Simulation summary

According to PBE+D3(BJ), Bi2As2SeTe5 [P2/m] has a volume per atom of 29.8 A^3/atom. At the DFT-PBEsol level, a neutral vacancy on the Ta sublattice (V_Ta) in ordered LiTa0.5Nb0.5O3 [R3, #146] (40-atom supercell) shows an average nearest-neighbor outward relaxation at the defect site of 0.300 Å and a largest displacement of a host atom of 0.627 Å. At the DFT-PBEsol level, Pb3ZrSn2O9 [Amm2, #38] shows a volume per atom of 14.0 A^3/atom. According to DFT (LDA), YSc3AlN5 [Cm, #8] has a volume per atom of 10.9 A^3/atom. According to SevenNet-l3i5 (machine-learned potential), Hg5ZnSe3Te3 [Cm, #8] has a compression modulus of 38 GPa. In experiments on TiSi (orthorhombic, Pnma), the density is 4.34 g/cm³ (printed as specific gravity). According to DFT-r2SCAN, TiSi [Cmmm, #65] has a cell length a of 3.636 Å, a cell parameter along the b axis of 4.179 Å, a cell parameter along the c axis of 3.799 Å, a crystallographic density D_x of 4.370 g/cm3, a mean NN distance of 2.629 Å and a shortest interatomic distance of 2.629 Å. At the PBE0@PBE level, N substituting for O (site 2 of 6) in Hf3ZrO8 [Amm2] (1 in 16) shows a calculated largest eigenvalue gap in the neighborhood of the Fermi level of 3.429 eV, a calculated gap between the highest occupied and lowest unoccupied levels of 2.267 eV, a total spin moment m_s of the cell of 1 μ_B and a largest local magnetic moment (spin contribution) of 0.225 μ_B. At the PET-OMat-S (machine-learned potential) level, Al5GaAs2Sb4 [C2, #5] shows a heat of formation of -0.22 eV per atom. At the LAK level, a neutral vacancy on the O sublattice (V_O) in cubic CeO2 (24-atom supercell) shows a total spin moment m_s of the cell of 2 μ_B and a largest local magnetic moment (spin contribution) of 0.301 μ_B. At the rev-vdW-DF2 level, a 2D sheet of WMo2S3Se3 [Cm, #8] (thickness of 2 layers) (remark: doubtful) shows an electron affinity (EA) of 3.75 eV. According to PBE+D3(BJ), LaYO2I2 [Imma, #74] (remark: doubtful) has a m_e* of 1.00 mₑ. At the revTPSS level, Ni12AlGaSi2 [I4/mmm] shows an enthalpy of mixing ΔH_mix from the P4/mmm end members Ni6GaSi and Ni6AlSi of 1.032 meV per atom.